Calculations on TlTeF5 [Pnma] with r²SCAN yield a r2SCAN high-frequency relative permittivity of 2.67. With r²SCAN, we obtain for Si: silicon with 2 Cu and 1 H added, and 1 Si removed, in charge state +1, structure 323e59 an energy relative to the initial configuration of -0.54 eV. Calculations on hydrogen at an interstitial site in Cu4ThY2 [Immm] with r²SCAN yield a binding energy (BE) of one additional H atom of 0.93 eV, a lattice volume expansion due to a single hydrogen interstitial of 0.8 Å3 and a ΔM_tot of the cell on adding one H atom of 0.00 Bohr magnetons. With r²SCAN, we obtain for a BaHgPt(100) slab [P4/nmm] a surface energy per unit area of 0.54 J m⁻². With r²SCAN, we obtain for Bi2CuLa [Cmcm] a cell volume per atom of 29.3 Å3/atom. With r²SCAN, we obtain for B6Ba2Rh9 [P6/mmm] a cell volume per atom of 14.3 Å3/atom. Calculations on rhombohedral perovskite potassium niobate with r²SCAN yield a magnetic moment per atom of 0.00 μ_B/atom. With HSE, we obtain for Be4GaAsTe4 [R3m] a theoretical direct band gap of 2.13 eV. With r²SCAN, we obtain for HfLa2Se5 [Pnma] a r2SCAN high-frequency relative permittivity of 9.32. Calculations on BaIr [P4/nmm] with GGA-PBE yield a theoretical band gap of 0.00 eV. Calculations on CoNiSc [R3m] with r²SCAN (remark: the magnetic order is undecided) yield a magnetic moment per atom of 0.40 μ_B/atom. Calculations on the Pt3Au/Ru(0001) system at a strain of −1% and a temperature of 200 °C with VASP (RPBE) yield a lowest second-layer exchange energy of 0.90 eV, a M-CO stretch of top-site CO of 460 cm-1, a C–O stretching wavenumber of CO adsorbed at a top site of 2075 cm-1, a desorption temp. of 255 K and a θ_CO of 0.002 ML. With r2SCAN+rVV10, averaged at 300 K, we obtain for F7InPb [P21/c] a ⟨mh*⟩ of 19.49 m₀. With r²SCAN, we obtain for B2PrRu3 [P6/mmm] a ΔEf of -0.43 eV/atom. With the study of a defect in DD-RSH-CAM (on r2SCAN+rVV10's structures), we obtain for hydrogen at an interstitial site in Ca3F3N [Pm-3m] a DD-RSH-CAM donor level of Hi below the conduction band minimum of 1.84 eV, an EA − E_VBM of the defect (DD-RSH-CAM) of 3.03 eV and a min(ET − EV, EC − ET) for the deepest defect level in DD-RSH-CAM of 1.84 eV. With VASP (PBEsol with hybrid band edges), we obtain for WS2:Ta ([Ta] = 10^17 cm⁻³, growth temperature 900 °C, anion share 0) a log10 hole carrier concentration (cm-3) of 16.19 and a supersaturation in energy terms of -1.51 eV.